DFT results

rev-vdW-DF2 gives the reaction tmm* → CH2C(CH)CH2* + H* on Ru(0001) (tmm: trimethylenemethane) (remark: this method missed its lab check) a forward activation barrier from the adsorbed reactant of 0.77 eV.
RPBE//rev-vdW-DF2 predicts that the reaction CCCCC* → CCCC* + C* on Mo(321) has a forward activation barrier from the adsorbed reactant of 0.73 eV.
RPBE//rev-vdW-DF2 gives the elementary step CF3CHO* + * → CF3CO* + H* on Rh(111) a forward activation barrier from the adsorbed reactant of 0.24 eV and an apparent activation barrier, referenced to the gas-phase reactant of 0.08 eV.
rev-vdW-DF2 gives the TiSi(210) surface reaction Ti(CH3)2* → Ti(CH2)(CH3)* + H* (Si-terminated slab, cell edges b < c < a) (remark: this method missed its lab check) a forward activation barrier from the adsorbed reactant of 1.05 eV.
RPBE//rev-vdW-DF2 gives the reaction Si(CH3)3(OC(CF3)(CHC(CF3)(O)))* → hfac* + Si(CH3)3* on Ir(111) (hfac: hexafluoroacetylacetonate) (remark: the reactant is unbound in this method, so this means little) a forward activation barrier from the adsorbed reactant of 1.34 eV.